DFT results

Calculations on Zn(IO<sub>3</sub>)<sub>2</sub> (zinc iodate) [No. 4] with DFT (r2SCAN) yield a stiffness coefficient c<sub>44</sub> of 25.7 GPa, a stiffness coefficient c<sub>55</sub> of 26.5 GPa, a stiffness coefficient c<sub>66</sub> of 18.1 GPa, a stiffness coefficient c<sub>15</sub> of 0.6 GPa, a stiffness coefficient c<sub>25</sub> of -0.8 GPa and a stiffness coefficient c<sub>35</sub> of -1.5 GPa.
Calculations on Ni2PtS6 [C2/m] with r²SCAN+rVV10 yield a stiffness coefficient c<sub>44</sub> of 62.1 GPa, a stiffness coefficient c<sub>55</sub> of 13.0 GPa, a stiffness coefficient c<sub>66</sub> of 8.2 GPa, a stiffness coefficient c<sub>15</sub> of -0.1 GPa, a stiffness coefficient c<sub>25</sub> of 5.6 GPa and a stiffness coefficient c<sub>35</sub> of 27.1 GPa.